formula, space group, theory, result
cubic Ti8CN7, Fm-3m, r²SCAN, reflection dip wavelength λ_dip 510 nm; reflectance at the dip 19 %
Hf4AuC2N, R-3m, r²SCAN, cell volume per atom 14.2 Å^3/atom
NaTlMnBr6, P312, r2SCAN+U+rVV10, effective mass of electrons in the (001) plane 0.29 m₀; effective electron mass in the c direction 0.25 m₀
hexagonal Y3PdSn3Ge2, P-62m, r²SCAN, L* value 80; CIELAB red-green coordinate a* -1; CIELAB b* 3; chroma C* 4
La2TiIr4Ge3, P-4m2, r²SCAN, imaginary part of the dielectric constant due to interband transitions at 3 eV 17; imaginary part of the dielectric constant due to interband transitions at 5 eV 10
monoclinic Na2YPaS4, P2/m, r²SCAN, yttrium 4d density of states at the Fermi energy per eV per yttrium atom 0.16; protactinium 6d density of states at the Fermi energy per eV per protactinium atom 0.35; protactinium 5f density of states at the Fermi energy per eV per protactinium atom 0.94; sulfur 3p density of states at the Fermi energy per eV per sulfur atom 0.023
Er3Fe2Ge3, Cmcm, r²SCAN, avg. Bader charge (Er) 1.49 e; avg. Bader charge (Fe) -0.24 e; avg. Bader charge (Ge) -1.33 e
monoclinic C16H15NO5, P2_1, r2SCAN+rVV10 shifted to the HSE06 gap, refractive index n (λ → ∞) 1.74; optical dielectric constant 3.02; refractive index at a wavelength of 589 nm 1.79; long-wavelength refractive-index anisotropy 0.132; Δn at 589 nm 0.170; Abbe number (ν_d) 21